DFT results

DFT-r2SCAN gives LaBN2 (space group R-3m, No. 166) (-0.75% biaxial strain in the (10-10) plane) (remark: without LO-TO splitting) an ω_max(Γ) of 1714 cm^-1.
DFT-PBEsol predicts that InSeO3F (space group P2_1/m, No. 11) has a computed smallest direct gap of 3.448 eV.
SevenNet-0 (machine-learned potential) predicts that Mn2HfO6 (space group P-31m, No. 162) (remark: not the ground state) has a G_Hill of 85.95 GPa, an E_Hill of 229.8 GPa, a stiffness matrix element C11 of 360.7 GPa, a stiffness matrix element C12 of 181.9 GPa, a stiffness matrix element C13 of 189.3 GPa and a stiffness matrix element C33 of 280.6 GPa.
DFT-r2SCAN predicts that Mo9V2Ti (space group Immm, No. 71) has an average distance between Ti and its 8 nearest neighbours of 2.720 Å.
DFT-r2SCAN gives ZnNiY2 (space group P4/mmm, No. 123) a mean atomic volume of 20.8 Å³/atom.
r2SCAN+D3(BJ) gives BiSrRbBr6 (space group P312, No. 149) (remark: doubtful: it includes the strain energy of another functional's geometry) an E_form of -1.82 eV per atom.
DFT-r2SCAN gives SnCd3Se4 (space group I-42m, No. 121) (+2% uniaxial strain along [100], other dimensions held) a computed smallest direct gap of 1.780 eV.
SCAN+rVV10 gives Ga3InTe3S (space group P3m1, No. 156) (-1% biaxial strain in the (0001) plane) a mean atomic volume of 29.0 Å³/atom.